DFT results

Compound	Space group	Method	Result
BaAg2GeSe2S2	C2	r2SCAN+rVV10 and r2SCAN	elastic constant C44 20.9 GPa; elastic constant C55 12.7 GPa; elastic constant C66 21.2 GPa; elastic constant C15 1.6 GPa; elastic constant C25 -5.8 GPa; elastic constant C35 -2.4 GPa
K2Zn4Mn2Si4O15	Imm2	r2SCAN+U and HSE06	elastic constant C44 20.5 GPa; elastic constant C55 47.3 GPa; elastic constant C66 32.1 GPa
chalcopyrite AgAlTe₂	-	r2SCAN+rVV10 and r2SCAN	elastic constant C11 66.0 GPa; elastic constant C12 41.8 GPa; elastic constant C13 43.6 GPa; elastic constant C33 61.2 GPa; elastic constant C44 23.1 GPa; elastic constant C66 23.4 GPa
BaCaCdSb2	Cmc21	r2SCAN+rVV10 and r2SCAN	elastic constant C11 88.2 GPa; elastic constant C12 35.6 GPa; elastic constant C13 19.1 GPa; elastic constant C22 70.1 GPa; elastic constant C23 16.1 GPa; elastic constant C33 63.1 GPa
monoclinic K₃La(AsO₄)₂	#4	r2SCAN	elastic constant C11 73.0 GPa; elastic constant C12 25.5 GPa; elastic constant C13 30.1 GPa; elastic constant C22 91.0 GPa; elastic constant C23 34.4 GPa; elastic constant C33 114 GPa
orthorhombic CaAl₄S₇	#31	r2SCAN	elastic constant C11 51.5 GPa; elastic constant C12 12.8 GPa; elastic constant C13 6.4 GPa; elastic constant C22 57.7 GPa; elastic constant C23 -0.1 GPa; elastic constant C33 50.9 GPa
monoclinic ordered Zr₀.₅Ti₀.₅S₃	#6	r2SCAN+rVV10 and r2SCAN	elastic constant C11 110 GPa; elastic constant C12 22.7 GPa; elastic constant C13 11.3 GPa; elastic constant C22 164 GPa; elastic constant C23 17.5 GPa; elastic constant C33 54.4 GPa
tetragonal CuAuAl₂Te₄	#82	r2SCAN+rVV10 and r2SCAN	elastic constant C11 78.8 GPa; elastic constant C12 47.9 GPa; elastic constant C13 49.6 GPa; elastic constant C33 78.2 GPa; elastic constant C44 30.9 GPa; elastic constant C66 31.8 GPa
monoclinic SrLaFeSnO₆	#7	r2SCAN+U and HSE06	elastic constant C44 95.9 GPa; elastic constant C55 88.4 GPa; elastic constant C66 71.9 GPa; elastic constant C15 1.5 GPa; elastic constant C25 2.6 GPa; elastic constant C35 -4.4 GPa
Sr(VO)2(PO4)2	Fdd2	r2SCAN+U and HSE06	elastic constant C11 143 GPa; elastic constant C12 62.4 GPa; elastic constant C13 102 GPa; elastic constant C22 237 GPa; elastic constant C23 75.4 GPa; elastic constant C33 233 GPa
tetragonal CdIn₂Se₄	#121	r2SCAN+rVV10 and r2SCAN	elastic constant C11 50.4 GPa; elastic constant C12 36.9 GPa; elastic constant C13 26.1 GPa; elastic constant C33 44.0 GPa; elastic constant C44 21.5 GPa; elastic constant C66 31.8 GPa
tetragonal Li₂SrGeS₄	#121	r2SCAN	elastic constant C11 88.3 GPa; elastic constant C12 28.6 GPa; elastic constant C13 30.6 GPa; elastic constant C33 56.4 GPa; elastic constant C44 27.0 GPa; elastic constant C66 29.0 GPa
Ag2BeSnS4	I-42m	r2SCAN	elastic constant C11 80.0 GPa; elastic constant C12 59.5 GPa; elastic constant C13 55.4 GPa; elastic constant C33 102 GPa; elastic constant C44 25.7 GPa; elastic constant C66 38.9 GPa
orthorhombic GeO	#29	r2SCAN+rVV10 and r2SCAN	elastic constant C44 14.9 GPa; elastic constant C55 42.1 GPa; elastic constant C66 7.3 GPa
wurtzite-derived BeSiN₂	-	r2SCAN	elastic constant C44 168 GPa; elastic constant C55 160 GPa; elastic constant C66 195 GPa
monoclinic TeSe₃O₉	#9	r2SCAN	elastic constant C46 8.4 GPa
orthorhombic SbO₂	#33	r2SCAN	elastic constant C44 56.5 GPa; elastic constant C55 63.4 GPa; elastic constant C66 105 GPa
Cu2InAlS4	I-42m	r2SCAN	elastic constant C11 109 GPa; elastic constant C12 73.1 GPa; elastic constant C13 66.9 GPa; elastic constant C33 105 GPa; elastic constant C44 42.9 GPa; elastic constant C66 48.5 GPa
KNdP4O12	P21	r2SCAN	elastic constant C11 88.0 GPa; elastic constant C12 16.7 GPa; elastic constant C13 36.0 GPa; elastic constant C22 92.7 GPa; elastic constant C23 29.0 GPa; elastic constant C33 100 GPa
monoclinic InAs₃O₉	#9	r2SCAN	elastic constant C11 86.9 GPa; elastic constant C12 39.1 GPa; elastic constant C13 19.2 GPa; elastic constant C22 86.1 GPa; elastic constant C23 27.9 GPa; elastic constant C33 54.1 GPa
monoclinic CaYO₂(O₂)	#8	r2SCAN and HSE06	elastic constant C11 181 GPa; elastic constant C12 97.9 GPa; elastic constant C13 51.5 GPa; elastic constant C22 151 GPa; elastic constant C23 44.1 GPa; elastic constant C33 114 GPa
rhombohedral Mn₂FeNbO₆	#146	r2SCAN+U and HSE06	elastic constant C15 0.7 GPa
tetragonal YIn(AsO₄)₂	#119	r2SCAN	elastic constant C11 238 GPa; elastic constant C12 44.7 GPa; elastic constant C13 106 GPa; elastic constant C33 343 GPa; elastic constant C44 66.5 GPa; elastic constant C66 21.8 GPa
hexagonal La₃MnAlS₇	#173	r2SCAN and HSE06	elastic constant C11 111 GPa; elastic constant C12 38.2 GPa; elastic constant C13 48.0 GPa; elastic constant C33 68.3 GPa; elastic constant C44 36.5 GPa